Calculated properties

Compound; Symmetry; System; Theory; Remark; Result
W3NbS6Se2; #156; -; GFN1-xTB (tight binding); -; "density of states within about 0.4 eV of the Fermi energy 0.289 states/eV per atom; Voigt–Reuss–Hill shear modulus 26.05 GPa; Hill Young's modulus EH 68.26 GPa; C11 176.8 GPa; C12 34.90 GPa; C13 14.10 GPa"
MgCuO2; P4mm; at 4 GPa; DFT-LDA; doubtful; density of states within about 0.4 eV of the Fermi energy 0.235 states/eV per atom
La4PbSb2; #122; -; DFT (PBE); doubtful: the average over energy may be far from the value at the Fermi level itself, and can even change the other way; density of states within about 0.4 eV of the Fermi energy 0.882 states/eV per atom
Pt3CoSi4; #11; (010) biaxial strain, ε = +3%; DFT (PBEsol); -; "density of states within about 0.4 eV of the Fermi energy 0.279 states/eV per atom; strain energy per atom 18.98 meV per atom; mean in-plane stress (negative in compression) 6.696 GPa"
MoReS2Te2; P3m1; +1.5% biaxial strain in the (0001) plane; DFT (PBE); -; density of states within about 0.4 eV of the Fermi energy 0.489 states/eV per atom
NbW2MoSe8; #25; (010) biaxial strain, ε = -1.5%; DFT (PBE); doubtful: the average over energy may be far from the value at the Fermi level itself, and can even change the other way; density of states within about 0.4 eV of the Fermi energy 0.263 states/eV per atom
InB7P8; #25; pressurized to 6 GPa; PBE+D3(BJ); -; density of states within about 0.4 eV of the Fermi energy 0.115 states/eV per atom
Ge2BiGa3Se8; #21; -; DFT-LDA; -; density of states within about 0.4 eV of the Fermi energy 0.310 states/eV per atom
Fe6SnPb2Si3; #156; in the Fe6SnGe2Si3 lattice; DFT (PBEsol); -; "density of states within about 0.4 eV of the Fermi energy 0.881 states/eV per atom; spin polarization near the Fermi level -60.89 %; largest on-site spin moment 1.096 μ_B"
TaIrNi; #62; -; DFT (PBEsol); -; "density of states within about 0.4 eV of the Fermi energy 0.774 states/eV per atom; Voigt–Reuss–Hill shear modulus 66.69 GPa; Hill Young's modulus EH 184.8 GPa"
CuAl2-type chromium diantimonide; -; without spin polarization; DFT-LDA; -; density of states within about 0.4 eV of the Fermi energy 1.185 states/eV per atom
Ti8CN7; #65; (001) biaxial strain, ε = +3%; DFT (r2SCAN); -; "density of states within about 0.4 eV of the Fermi energy 0.414 states/eV per atom; strain energy per atom 32.08 meV per atom; mean in-plane stress (negative in compression) 16.81 GPa"
TaW3Si8; #65; -; TPSS; doubtful: the k-mesh, or the interpolation on it, may be too coarse; density of states within about 0.4 eV of the Fermi energy 0.231 states/eV per atom
TiMo3S8; Imm2; -; DFT-LDA; -; density of states within about 0.4 eV of the Fermi energy 0.308 states/eV per atom
Ti5MoN6; #12; uniaxial [001] strain of -3.6%, laterally clamped; DFT (PBEsol); -; "density of states within about 0.4 eV of the Fermi energy 0.417 states/eV per atom; strain energy per atom 23.15 meV per atom; uniaxial stress (tension positive) -22.54 GPa"
Rb4Au7Sn2; R-3m; -; LAK; -; density of states within about 0.4 eV of the Fermi energy 0.250 states/eV per atom
FeCoB; #57; -0.75% [001] uniaxial strain; DFT (PBE); -; "density of states within about 0.4 eV of the Fermi energy 0.848 states/eV per atom; spin polarization near the Fermi level -35.71 %; largest on-site spin moment 2.036 μ_B; strain energy per atom 0.440 meV per atom; uniaxial stress (tension positive) -1.938 GPa"
MoSi2C3; #156; -; rev-vdW-DF2; doubtful: the average over energy may be far from the value at the Fermi level itself, and can even change the other way; density of states within about 0.4 eV of the Fermi energy 0.335 states/eV per atom
Mg2CdWTe6; #59; -; DFT (PBE); -; density of states within about 0.4 eV of the Fermi energy 0.507 states/eV per atom
W5Ge3; #193; (0001) biaxial strain, ε = +0.75%; rev-vdW-DF2; -; density of states within about 0.4 eV of the Fermi energy 0.694 states/eV per atom
W3MnCo4P4; #6; +1.6% (010) biaxial strain, out-of-plane dimension fixed; DFT (PBEsol); -; "density of states within about 0.4 eV of the Fermi energy 0.719 states/eV per atom; spin polarization near the Fermi level -2.22 %; largest on-site spin moment 2.832 μ_B"
PtNi4; #12; AFM, alternating (010) planes; DFT (PBE); doubtful; density of states within about 0.4 eV of the Fermi energy 1.976 states/eV per atom
Zr10Al3Sb3; #189; +2.4% (0001) biaxial strain, out-of-plane dimension fixed; DFT (PBE); -; "density of states within about 0.4 eV of the Fermi energy 0.674 states/eV per atom; strain energy per atom 21.42 meV per atom; mean in-plane stress (negative in compression) 6.198 GPa"
TaNb5As3P3; Cm; -; DFT (PBE); -; density of states within about 0.4 eV of the Fermi energy 0.282 states/eV per atom
Zn5Sn7; #107; -; DFT (PBE); -; density of states within about 0.4 eV of the Fermi energy 0.450 states/eV per atom
Ru4Ir3; #156; pressurized to 12 GPa; DFT (PBE); -; density of states within about 0.4 eV of the Fermi energy 0.832 states/eV per atom
CoNiSi4; #141; +1.6% [110] uniaxial strain; rSCAN; -; density of states within about 0.4 eV of the Fermi energy 0.184 states/eV per atom
orthorhombic dicobalt silicide; -; without spin polarization; DFT (PBEsol); -; density of states within about 0.4 eV of the Fermi energy 1.047 states/eV per atom
Ti3Ta2Al11; #99; -; DFT (PBE); -; density of states within about 0.4 eV of the Fermi energy 0.402 states/eV per atom
Pb2SnNb3O9; #164; -2% [11-20] uniaxial strain; vdW-DF-cx; -; density of states within about 0.4 eV of the Fermi energy 0.346 states/eV per atom
W2Hf2Se7Te; #156; in the W2Re2Se7Te lattice; PBE+D3(BJ); -; density of states within about 0.4 eV of the Fermi energy 0.347 states/eV per atom
NbW3S5Se3; Pm; +2.25% biaxial strain in the (001) plane; GFN1-xTB (tight binding); -; density of states within about 0.4 eV of the Fermi energy 0.364 states/eV per atom